Within PBEsol, NbAg (Pmma) is found to have an enthalpy of formation of 0.2 eV per atom.